DFT results

Si3Ge (P-4m2) with Tl on 3.12% of the Ge sites (3.8×10²⁰ cm⁻³), ordered alloy, periodic array of neutral dopants, at the undoped r2SCAN lattice, site symmetry -42m
functional: DFT-r2SCAN
remark: not checked against measurements
mean nearest-neighbor distance of Tl: 2.532 Å
displacement of Tl from the lattice site: 0.00 Å
mean nearest-neighbor distance of the replaced atom in the undoped host: 2.396 Å